Simulation summary

DFT-LDA gives w-ZnO:Be with Be at 8.33% of cation sites (stress-free, one quasi-random Zn44Be4O48 cell) (remark: not checked against measurements) a κ⊥ (static, perpendicular to c, fixed strain) of 9.05 and a low-frequency dielectric constant for E ∥ c, clamped cell of 9.81.
DFT (PBEsol) predicts that wurtzite GaN with Mg on 16.7% of the cation sites and Ti on 16.7% of the cation sites ((0001) film at 0% biaxial strain, one quasi-random Ga32Mg8Ti8N48 cell) (remark: not checked against measurements) has a κ⊥ (static, perpendicular to c, fixed strain) of 11.51 and a low-frequency dielectric constant for E ∥ c, clamped cell of 13.41.
r2SCAN+rVV10 gives (Ca, Si)-codoped w-GaN with Ca on 8.33% and Si on 8.33% of cation sites (stress-free, one quasi-random Ga40Ca4Si4N48 cell) (remark: not checked against measurements) a κ⊥ (static, perpendicular to c, fixed strain) of 10.08 and a low-frequency dielectric constant for E ∥ c, clamped cell of 11.01.
hybrid DFT (HSE06) gives w-Al0.83Sc0.17N:Lu with Lu at 8.33% of cation sites (stress-free, one quasi-random Al36Sc8Lu4N48 cell) a κ⊥ (static, perpendicular to c, fixed strain) of 8.88 and a low-frequency dielectric constant for E ∥ c, clamped cell of 11.76.
r2SCAN+rVV10 predicts that (Mg, Ge)-codoped w-GaN with Mg on 25% and Ge on 25% of cation sites (stress-free, one quasi-random Ga24Mg12Ge12N48 cell) (remark: not checked against measurements) has a κ⊥ (static, perpendicular to c, fixed strain) of 9.59 and a low-frequency dielectric constant for E ∥ c, clamped cell of 10.51.
DFT (r2SCAN) predicts that wurtzite Zn0.67Mg0.33O with Y on 12.5% of the cation sites and compensating vacancies on 6.25% of the cation sites (stress-free, one quasi-random Zn23Mg16Y6O48 cell) (remark: not checked against measurements) has a κ⊥ (static, perpendicular to c, fixed strain) of 8.32 and a low-frequency dielectric constant for E ∥ c, clamped cell of 11.61.
r2SCAN+rVV10 gives wurtzite ZnO with Li on 4.17% of the cation sites and In on 4.17% of the cation sites (stress-free, one quasi-random Zn44Li2In2O48 cell) (remark: not checked against measurements) a κ⊥ (static, perpendicular to c, fixed strain) of 8.86 and a low-frequency dielectric constant for E ∥ c, clamped cell of 9.80.
DFT-LDA predicts that wurtzite Al0.67Sc0.33N with Ca on 2.08% of the cation sites and Ti on 2.08% of the cation sites (stress-free, one quasi-random Al30Sc16TiCaN48 cell) has a κ⊥ (static, perpendicular to c, fixed strain) of 10.08 and a low-frequency dielectric constant for E ∥ c, clamped cell of 14.41.
DFT (r2SCAN) predicts that wurtzite GaN with titanium substituted on 12.5% of cation sites and a compensating cation-vacancy concentration of 4.17% of cation sites (stress-free, one quasi-random Ga40Ti6N48 cell) (remark: not checked against measurements) has a κ⊥ (static, perpendicular to c, fixed strain) of 10.37 and a low-frequency dielectric constant for E ∥ c, clamped cell of 11.54.
hybrid DFT (HSE06) predicts that wurtzite Al0.75Sc0.25N with Lu on 12.5% of the cation sites (stress-free, one quasi-random Al30Sc12Lu6N48 cell) has a κ⊥ (static, perpendicular to c, fixed strain) of 9.41 and a low-frequency dielectric constant for E ∥ c, clamped cell of 13.67.
r2SCAN+rVV10 predicts that w-Al0.67Sc0.33N:Y with Y at 2.08% of cation sites (stress-free, one quasi-random Al31Sc16YN48 cell) has a κ⊥ (static, perpendicular to c, fixed strain) of 9.58 and a low-frequency dielectric constant for E ∥ c, clamped cell of 13.12.
r2SCAN+rVV10 gives (Be, Ge)-codoped w-AlN with Be on 12.5% and Ge on 12.5% of cation sites (stress-free, one quasi-random Al36Be6Ge6N48 cell) a κ⊥ (static, perpendicular to c, fixed strain) of 8.53 and a low-frequency dielectric constant for E ∥ c, clamped cell of 9.94.
DFT (PBEsol) predicts that wurtzite AlN with La on 16.7% of the cation sites ((0001) film at -2% biaxial strain, one quasi-random Al40La8N48 cell) (remark: not checked against measurements) has a κ⊥ (static, perpendicular to c, fixed strain) of 11.73 and a low-frequency dielectric constant for E ∥ c, clamped cell of 13.84.
DFT (PBEsol) gives wurtzite GaN with O on 6.25% of the anion sites and compensating vacancies on 2.08% of the cation sites (stress-free, Ga47N45O3 cell) (remark: not checked against measurements) a κ⊥ (static, perpendicular to c, fixed strain) of 9.91 and a low-frequency dielectric constant for E ∥ c, clamped cell of 11.17.
DFT (PBEsol) gives w-ZnO:Be with Be at 4.17% of cation sites (stress-free, one quasi-random Zn46Be2O48 cell) (remark: not checked against measurements) a κ⊥ (static, perpendicular to c, fixed strain) of 9.82 and a low-frequency dielectric constant for E ∥ c, clamped cell of 10.64.
DFT-LDA predicts that (Ca, Sn)-codoped w-GaN with Ca on 16.7% and Sn on 16.7% of cation sites (stress-free, one quasi-random Ga32Ca8Sn8N48 cell) (remark: not checked against measurements; the gap is narrow, which makes responses unsure) has a κ⊥ (static, perpendicular to c, fixed strain) of 11.49 and a low-frequency dielectric constant for E ∥ c, clamped cell of 13.08.